Simulation summary

1. lautite (CuAsS) (Pnma), neutral As interstitial, 24-atom cell, from the pure elements: AM05 (remark: doubtful: it includes the strain energy of another functional's geometry) formation energy 1.89 eV
2. Li3Sb (P63/mmc): DFT-LDA cell length a 4.565 Å, lattice parameter c 8.115 Å [experiment: a = 4.71, c = 8.326 Å (hexagonal Na3As (D0_18) type, high-temperature modification)]
3. W3Se5S, two-dimensional structure: DFT (PBEsol) (remark: doubtful: the cell and its end members may not have kept one structure) E_mix (reference: WSe2 and WS2 sheets of the same type) 0.168 meV/atom
4. Ru (ruthenium), film with its surfaces parallel to the (0001) planes, roughly 8 Å in thickness, outermost Ru sites occupied by Fe: vdW-DF magnetic moment 1.17 μB/atom
5. TaPtSe4 (P-3m1), neutral Pt interstitial, 24-atom cell, from the pure elements: PET-MAD-S 1.6 (machine-learned potential) (remark: doubtful: it includes the strain energy of another functional's geometry) formation energy 1.01 eV
6. Mo3S4Se2 (Cm), sheet, 2 layers: DFT-LDA (remark: doubtful) ionization energy 5.01 eV
7. scheelite-type lutetium orthovanadate, (001) surface, thickness t = 8.2 Å: DFT (PBE) ionization energy 7.38 eV
8. SiAs (silicon arsenide), two-dimensional structure: GLLB-SC electron effective mass 0.25 m0